Simulation summary

Task: estimate the DFT (r2SCAN) result for an O atom (bonded to 2 In and 1 Zn; 3.06 Å from the defect) at an O vacancy (charge 0; the missing O was bonded to 3 In and 1 Zn; nearest metals In at 1.7 Å, Zn at 2.0 Å, In at 2.5 Å, In at 2.9 Å and In at 2.9 Å) in amorphous InGaZnO4 of low density (5.53 g/cm³) (remark: such values missed their lab check; a learned potential made the glass).
Answer: C_Q(¹⁷O) 5.35 MHz and electric-field-gradient (EFG) asymmetry η 0.23